Simulation summary

According to RPBE on rescaled r2SCAN geometries, a free-standing 0.57 nm thick (001) film of TaP (space group I41md) (4 atomic layers, unlike faces with the top one Ta-terminated, with 9 N atoms/nm² adsorbed in an ordered layer on the top face, 300 K, current along the less conductive in-plane <100> axis) (remark: not checked against measurements; for the clean film: functionals differ widely on its moments) has a ballistic conductance normalised by that of the bare film for the same transport direction of 0.986.